Computed values

At the PET-OMat-S (machine-learned potential) level, scandium silver titanium oxide (ScAgTi2O6) in I-42m, No. 121 shows a lowest Γ-point phonon frequency excluding acoustic modes (imaginary reported as negative) of -211.2 cm-1.
According to GGA-PBEsol, NbRuCoAl intermetallic in P4mm, No. 99 (biaxial ε∥ = -0.8%, (001) plane) has a lowest Γ-point phonon frequency excluding acoustic modes (imaginary reported as negative) of 165.7 cm-1.
At the MACE-MPA-0 (machine-learned potential) level, α-NiS in P63/mmc, No. 194 (biaxial ε∥ = +1.2%, (0001) plane) shows a lowest Γ-point phonon frequency excluding acoustic modes (imaginary reported as negative) of 57.19 cm-1.
At the PET-OMat-S (machine-learned potential) level, MnFe6Pt2Co intermetallic in P4mm, No. 99 shows a lowest Γ-point phonon frequency excluding acoustic modes (imaginary reported as negative) of 56.95 cm-1.
At the MACE-MPA-0 (machine-learned potential) level, hafnium tantalum niobium nitride (HfTaNb4N6) in P3m1, No. 156 shows a lowest Γ-point phonon frequency excluding acoustic modes (imaginary reported as negative) of 66.12 cm-1.
At the GGA-PBEsol level, 4H-SiC in P63mc, No. 186 (uniaxial strain ∥ [1-100]: +1.6%) shows a lowest Γ-point phonon frequency excluding acoustic modes (imaginary reported as negative) of 187.0 cm-1 and an average ε∞ of 7.227. Experiment gives unstrained SiC (4H, P63mc) an electronic permittivity of 6.56 (in the basal plane).
According to MACE-MPA-0 (machine-learned potential), chromium titanium nitride (CrTiN2) in P63/mmc, No. 194 has a lowest Γ-point phonon frequency excluding acoustic modes (imaginary reported as negative) of 111.8 cm-1.
According to r²SCAN+D3(BJ), anatase TiO2 has a lowest Γ-point phonon frequency excluding acoustic modes (imaginary reported as negative) of 142.8 cm-1, an average ε∞ of 6.007, an isotropically averaged refractive index n(λ → ∞) of 2.451 and a double refraction (ne − no) of -0.092. When TiO2 (I41/amd) is measured, the electronic permittivity is 6.25 (anatase, at 600 nm), the refractive index is 2.52 (anatase, mean index) and the size of the birefringence is 0.073 (anatase, at 589 nm, uniaxial negative).
At the GGA-PBE level, tantalum niobium phosphide (TaNbP2) in Imm2, No. 44 (+1.6% biaxial strain parallel to (001), zero out-of-plane strain) shows a lowest Γ-point phonon frequency excluding acoustic modes (imaginary reported as negative) of 149.3 cm-1.
According to MACE-MPA-0 (machine-learned potential), Cd2AsBr in P3m1, No. 156 has a lowest Γ-point phonon frequency excluding acoustic modes (imaginary reported as negative) of 27.54 cm-1.
According to PET-OMAD-S (machine-learned potential), Hf5SiN8 in R-3m, No. 166 has a lowest Γ-point phonon frequency excluding acoustic modes (imaginary reported as negative) of 22.83 cm-1.
At the PBE+D3(BJ) level, indium gallium aluminum antimonide (In2GaAlSb4) in P-4m2, No. 115 shows a lowest Γ-point phonon frequency excluding acoustic modes (imaginary reported as negative) of -112.1 cm-1.
According to GGA-PBE, titanium silicide (TiSi) in Cmmm, No. 65 (biaxial ε∥ = +2.4%, (100) plane) has a lowest Γ-point phonon frequency excluding acoustic modes (imaginary reported as negative) of 75.78 cm-1.
At the rev-vdW-DF2 level, AlPS4 in I222, No. 23 (biaxial ε∥ = +0.8%, (001) plane) shows a lowest Γ-point phonon frequency excluding acoustic modes (imaginary reported as negative) of 76.71 cm-1.
At the GGA-PBE level, NbW intermetallic in Cmme, No. 67 shows a lowest Γ-point phonon frequency excluding acoustic modes (imaginary reported as negative) of 97.17 cm-1.
According to SevenNet-0 (machine-learned potential), nickel zinc titanium oxide (NiZnTi2O6) in R3, No. 146 has a lowest Γ-point phonon frequency excluding acoustic modes (imaginary reported as negative) of 125.8 cm-1.
According to PBE+D3, wurtzite GaSb in P63mc (+1.2% uniaxial strain along [11-20]) has a lowest Γ-point phonon frequency excluding acoustic modes (imaginary reported as negative) of 75.91 cm-1.
At the r²SCAN level, a two-dimensional crystal of In2SeS shows a lowest Γ-point phonon frequency excluding acoustic modes (imaginary reported as negative) of 41.69 cm-1.
At the PET-OMat-S (machine-learned potential) level, Sc2Y2AlN5 in I4mm shows a lowest Γ-point phonon frequency excluding acoustic modes (imaginary reported as negative) of -257.3 cm-1.
At the SevenNet-l3i5 (machine-learned potential) level, tantalum niobium sulfide (TaNbS5) in I4mm, No. 107 (remark: doubtful: it relaxed to a cell whose proportions differ from the given one's by over 8%) shows a lowest Γ-point phonon frequency excluding acoustic modes (imaginary reported as negative) of -86.90 cm-1.
According to SevenNet-0+D3(BJ) (machine-learned potential), rubidium sodium fluoride (RbNaF2) in R-3m, No. 166 has a lowest Γ-point phonon frequency excluding acoustic modes (imaginary reported as negative) of 104.4 cm-1.
According to GGA-PBE, yttrium indium aluminum nitride (YInAl2N4) in Cm, No. 8 has a lowest Γ-point phonon frequency excluding acoustic modes (imaginary reported as negative) of -174.4 cm-1, an average ε∞ of 7.788 and an isotropically averaged refractive index n(λ → ∞) of 2.791.
At the PET-OMat-S (machine-learned potential) level, K2Ag2SeTe in P4mm, No. 99 (biaxial ε∥ = +1%, (001) plane) shows a lowest Γ-point phonon frequency excluding acoustic modes (imaginary reported as negative) of 19.45 cm-1.
At the PBE+D3(BJ) level, 1T-HfS2 shows a lowest Γ-point phonon frequency excluding acoustic modes (imaginary reported as negative) of 151.4 cm-1.